DFT results

When MgLuNO in P4/mmm, tetragonal is calculated with PBEsol, the formation enthalpy is -2.26 eV per atom.